crystal & case & method & remark & result \\
\hline
amorphous InGaZnO$_{4}$ quenched at 270 K/ps & In atom (bonded to 6 O; 3.85 Å from the defect) at an O vacancy holding one H (charge -1; as H on metal; the missing O was bonded to 1 In and 3 Zn; nearest metals In at 1.6 Å, In at 1.8 Å, Zn at 2.0 Å, Zn at 3.6 Å and In at 3.9 Å) & r²SCAN & such values missed their lab check, which had only other elements; a learned potential made the glass; metals trap two of the electrons, and in HSE06 such forms are almost never as stable as charge +1; includes a lasting rearrangement of the glass & ¹¹⁵In quadrupolar coupling constant C_Q 164 MHz; asymmetry parameter η of the electric field gradient tensor 0.83 \\
amorphous In2O3 & In atom (bonded to 6 O; 3.60 Å from the defect) at interstitial H (charge +1; as a hydroxyl; nearest metals In at 2.6 Å, In at 2.6 Å, In at 2.8 Å, In at 2.8 Å and In at 3.5 Å) & HSE06 on r2SCAN geometries & such values missed their lab check, which had only other elements; a learned potential made the glass; the sign means little, as η is near 1 & ¹¹⁵In quadrupolar coupling constant C_Q -162 MHz \\